Zn3MgSe4 (space group P-43m, #215), H interstitial (H_i)
functional: r2SCAN, against HSE06's band edges
donor ionisation energy (EC − ED): 0.90 eV
deepest defect transition level, from the nearer of the VBM and CBM: 0.90 eV
acceptor level above the VBM: 1.73 eV
formation energy of interstitial H⁺ with the Fermi level at the valence band maximum: 0.57 eV